[rev-vdW-DF2] bond-breaking step MoCl5* → MoCl4* + chlorine adatom on molybdenum (110) with a preadsorbed CO density of 5.3 nm⁻², supercell area of 1.12 nm² (remark: this method missed its lab check on clean surfaces' barriers; the clean surface's value is doubtful): energy of the transition state less that on the clean surface, both relative to the gas = 0.81 eV
[rev-vdW-DF2] dissociation SiH2Cl2* → SiH2Cl* + Cl* on the mixed Ni/Si-terminated NiSi(111) surface precovered with 1.9 dmap per nm², 1.54 nm² cell, dmap: 1-dimethylamino-2-propoxide (remark: this method missed its lab check on clean surfaces' barriers; the layer has a lower arrangement that the search missed; the barrier may be too high, as the path starts above the reactants' lowest state; only an estimate, as no saddle converged; the clean surface's cell may differ in width; the clean surface's value is doubtful; it binds differently on the clean surface): energy of the transition state less that on the clean surface, both relative to the gas = 0.27 eV
[optB88-vdW//rev-vdW-DF2] Rh(CH2CHCH2)(CO)2* → Rh(CH2CHCH)(CO)2* + H* on Al-precovered Al/Rh-terminated RhAl(110) (15.8 Al/nm²), supercell area of 1.01 nm² (remark: the same calculation in rev-vdW-DF2 missed its lab check on clean surfaces' barriers; the surface itself rearranges; it binds differently on the clean surface): energy of the transition state less that on the clean surface, both relative to the gas = 1.43 eV
[r2SCAN+rVV10//rev-vdW-DF2] the reaction Mo((CH3)3CN)2(N(CH3)2)2* → Mo((CH3)3CN)2(N(CH3)2)* + N(CH3)2* on Si-terminated tetragonal MoSi2(112) precovered with 4.8 Cl per nm², 1.65 nm² cell (remark: the same calculation in rev-vdW-DF2 missed its lab check on clean surfaces' barriers; the surface itself rearranges; the layer rearranges into a higher form than its reference, and a lower one may exist; the clean surface was searched harder than the layer; it binds differently on the clean surface): energy of the transition state less that on the clean surface, both relative to the gas = 2.13 eV
[optB88-vdW//rev-vdW-DF2] SiH4* + F* → SiH3* + HF* on Si-terminated NbSi2(10-12) with a F precoverage of 16.3 per nm², supercell area of 1.53 nm² (remark: the same calculation in rev-vdW-DF2 missed its lab check on clean surfaces' barriers; the layer has a lower arrangement that the search missed; the surface itself rearranges; the layer rearranges into a higher form than its reference, and a lower one may exist; may include a further rebuilding of the surface; only an estimate, as no saddle converged; it binds differently on the clean surface): energy of the transition state less that on the clean surface, both relative to the gas = 2.02 eV
[RPBE//rev-vdW-DF2] reaction Rh(hfac)(CO)2* → Rh(CO)2* + hfac* on Rh(211) precovered with 1.1 hfac per nm², 1.78 nm² cell, hfac: hexafluoroacetylacetonate (remark: DFT didn't follow the whole path; it binds differently on the clean surface; the clean surface's value is doubtful): energy of the transition state less that on the clean surface, both relative to the gas = 1.88 eV
[r2SCAN+rVV10//rev-vdW-DF2] Ni(CH2CHCH2)2* → Ni(CH2CHCH2)(CH2CCH2)* + H* on the Ni-terminated (100) surface of δ-Ni2Si (b < a < c setting) with 2.9 N(CH3)2/nm² preadsorbed, supercell area of 1.05 nm² (remark: the same calculation in rev-vdW-DF2 missed its lab check on clean surfaces' barriers; the layer rearranges into a higher form than its reference, and a lower one may exist; it binds differently on the clean surface): energy of the transition state less that on the clean surface, both relative to the gas = 1.37 eV
[RPBE//rev-vdW-DF2] the reaction Ni(CH2CHCH2)(Cp)* → Ni(CH2CHCH2)* + (Cp)* on Si-terminated NiSi2(111) precovered with 15.6 Ni per nm², 1.15 nm² cell (remark: close to its periodic image, so may depend on the cell's size; it binds differently on the clean surface; the clean surface's value is doubtful; the top lies below the separated reactants or products): energy of the transition state less that on the clean surface, both relative to the gas = -0.39 eV
[r2SCAN+rVV10//rev-vdW-DF2] the reaction SiH3CH3* → SiH2CH3* + H* on Si-terminated Mo3Si(110) precovered with 17.7 F per nm², 1.35 nm² cell (remark: the same calculation in rev-vdW-DF2 missed its lab check on clean surfaces' barriers; the surface itself rearranges; the layer rearranges into a higher form than its reference, and a lower one may exist; it binds differently on the clean surface): energy of the transition state less that on the clean surface, both relative to the gas = 4.02 eV
[RPBE//rev-vdW-DF2] reaction cyclo[CCCHCHCHCH]* → cyclo[CCCCHCHCH]* + H* on Si-terminated tetragonal WSi2(112) precovered with 14.5 Si per nm², supercell area of 1.24 nm² (remark: the barrier may be far too high, as the path may not begin at the reactant's lowest pose; the surface itself rearranges; the search may have missed a lower arrangement of the layer): energy of the transition state less that on the clean surface, both relative to the gas = 0.12 eV
[rev-vdW-DF2] step SiF4* → SiF3* + F* on Cl-precovered CsCl-type RuSi(110) (Ru/Si termination, 3.1 Cl nm⁻²), supercell area of 0.97 nm² (remark: this method missed its lab check on clean surfaces' barriers; DFT didn't follow the whole path; it binds differently on the clean surface): energy of the transition state less that on the clean surface, both relative to the gas = -0.08 eV
[r2SCAN+rVV10//rev-vdW-DF2] the reaction HCOOH* → HCOO* + H* on Ru(0001) precovered with 1.3 chd per nm², 1.59 nm² cell, chd: 1,3-cyclohexadiene (remark: the same calculation in rev-vdW-DF2 missed its lab check on clean surfaces' barriers; the search may have missed a lower arrangement of the layer; the clean surface's cell may differ in width): energy of the transition state less that on the clean surface, both relative to the gas = -0.09 eV
[optB88-vdW//rev-vdW-DF2] reaction Al(CH3CH(CH2)CH3)3* → Al(CH3CH(CH2)CH3)2* + CH3CH(CH2)CH3* on Al/Ni-terminated NiAl(110) precovered with 1.2 acac per nm², 1.64 nm² cell, acac: acetylacetonate (remark: the same calculation in rev-vdW-DF2 missed its lab check on clean surfaces' barriers; the saddle has no imaginary mode on a rigid slab; the clean surface's value is doubtful): energy of the transition state less that on the clean surface, both relative to the gas = -0.04 eV
[optB88-vdW//rev-vdW-DF2] reaction Zn(C2H5)2* → Zn(C2H5)* + C2H5* on Ir(111) precovered with 1.9 hfac per nm², 1.61 nm² cell, hfac: hexafluoroacetylacetonate (remark: the same calculation in rev-vdW-DF2 missed its lab check on clean surfaces' barriers; the clean surface's cell may differ in width; further bonds break past the saddle; the top lies below the separated reactants or products): energy of the transition state less that on the clean surface, both relative to the gas = -0.10 eV
[rev-vdW-DF2] reaction Ti(N(CH3)2)2Cl2* → Ti(N(CH3)2)2Cl* + Cl* on Si-terminated C54-TiSi2(111) precovered with 8.8 Si per nm², supercell area of 1.36 nm² (remark: this method missed its lab check on clean surfaces' barriers; DFT didn't follow the whole path; it binds differently on the clean surface): energy of the transition state less that on the clean surface, both relative to the gas = 0.57 eV
[RPBE//rev-vdW-DF2] the reaction Si2H6* → SiH3SiH2* + H* on Si-terminated TaSi2(10-12) precovered with 6.5 I per nm², 1.53 nm² cell (remark: the surface itself rearranges; the layer rearranges into a higher form than its reference, and a lower one may exist; the search may have missed a lower arrangement of the layer; it binds differently on the clean surface; the clean surface's value is doubtful): energy of the transition state less that on the clean surface, both relative to the gas = 2.42 eV
[r2SCAN+rVV10//rev-vdW-DF2] reaction SiH3N(CH3)2* → N(CH3)2* + SiH3* on Si-terminated CoSi2(111) precovered with 2.7 Me-amd per nm², 1.49 nm² cell, Me-amd: N,N'-dimethylacetamidinate (remark: the same calculation in rev-vdW-DF2 missed its lab check on clean surfaces' barriers; the layer has a lower arrangement that the search missed; the layer rearranges into a higher form than its reference, and a lower one may exist; only an estimate, as no saddle converged; it binds differently on the clean surface; the clean surface's cell may differ in width; the clean surface's value is doubtful): energy of the transition state less that on the clean surface, both relative to the gas = 1.04 eV
[optB88-vdW//rev-vdW-DF2] the reaction Si3H8* → SiH3SiH2* + SiH3* on Si-terminated PtSi(011) (axes b < a < c) precovered with 15.8 Si per nm², 1.58 nm² cell (remark: the same calculation in rev-vdW-DF2 missed its lab check on clean surfaces' barriers; the search may have missed a lower arrangement of the layer; the clean surface was searched harder than the layer): energy of the transition state less that on the clean surface, both relative to the gas = 0.28 eV